Within r²SCAN, YScSn (100) [P4/nmm] (10.9 Å thick) is found to have a calculated band-gap energy of 0.00 eV. Within PET-OMAD-S (machine-learned potential), Ba2CaB2Se2S4 [P-1] is found to have a V/N of 24.4 A^3/atom. In the lab, bulk As2O3 (phase not stated) shows a band gap of 4.0 eV. A two-dimensional crystal of As<sub>2</sub>O<sub>3</sub> [C2] (3 monolayers) was studied in HSE12s, where its calculated band-gap energy equals 4.90 eV. O<sub>i</sub><sup>0</sup> in CuMn<sub>2</sub>InSe<sub>4</sub> [I-42m] (supercell of 32 atoms) was studied in PBEsol+DMFT, where its largest long-lived d-shell local moment in the paramagnetic state equals 4.776 Bohr magnetons and its highest instantaneous on-site magnetic moment of the d electrons equals 4.800 Bohr magnetons. Au<sub>5</sub>Cu (10-10) [P-62m] (12.7 Å thick) was studied in EAM (force field), where its E<sub>surf</sub> equals 1.24 J m-2. Within WC, the (110) surface of HoPdBi [F-43m] (4.7 Å film) (remark: doubtful: the run may have ended in a false, metastable or unconverged electronic or spin state) is found to have a net magnetic moment μ of 1.34 μB/atom. Within r²SCAN, HfZrTiNi<sub>4</sub>AsP<sub>3</sub> [Pm] is found to have a mixing enthalpy with respect to Pm HfZrTiNi<sub>4</sub>As<sub>4</sub> and Pm HfZrTiNi<sub>4</sub>P<sub>4</sub> of -10.81 meV/atom. Pt substituting for Ta in KTaO3 [Pm-3m] (1 in 7) was studied in MVS, where its total magnetic moment per cell equals 0.997 Bohr magnetons and its maximum site-projected spin moment equals 0.290 Bohr magnetons. Mg4S10SeTe [P-1] was studied in rMGGAC, where its mean density of states in a window of roughly ±0.4 eV centred on E<sub>F</sub> equals 0.216 states/eV per atom. Within PBEsol, the (11-20) surface of BaLaPd2Sb2 [P-3m1] (9.1 Å film) is found to have a work function Φ of 3.50 eV. RhPt3Sb8 [R-3] was studied in PBEsol, where its ΔE<sub>f</sub> equals -0.48 eV atom⁻¹. In<sub>3</sub>CuAl<sub>3</sub>Ge<sub>2</sub> [P-62m] was studied in PET-OMat-S (machine-learned potential), where its ΔE<sub>f</sub> equals 0.05 eV atom⁻¹. Within BEEF-vdW, the (010) surface of La2WMoC3 [Cm] (8.5 Å film) is found to have a mean density of states in a window of roughly ±0.2 eV centred on E<sub>F</sub> of 0.525 states/eV per atom. Cd substituting for Ga in La2Ag3GaAl4 [P-4m2] (1 in 4) was studied in HSE06, where its mean density of states in a window of roughly ±0.4 eV centred on E<sub>F</sub> equals 0.393 states/eV per atom. Within PET-OMAD-S (machine-learned potential), Va<sub>Cd</sub><sup>0</sup> (site 1 of 4) in Mg<sub>2</sub>Cd<sub>4</sub>Se<sub>3</sub>Te<sub>3</sub> [Cm] (36-atom supercell, elemental reference states) is found to have an energy of formation of 2.43 eV. Within PBEsol, F<sub>i</sub><sup>0</sup> in NaPdTl<sub>2</sub>F<sub>6</sub> [I4/mmm] (30-atom supercell, elemental reference states) is found to have an energy of formation of -1.08 eV.